Computed values

Task: estimate the HISS result for a (100) thin film of AgZnVO4 (thickness ≈ 8 Å, S substituted for the outermost O).
Answer: electron affinity 4.5 eV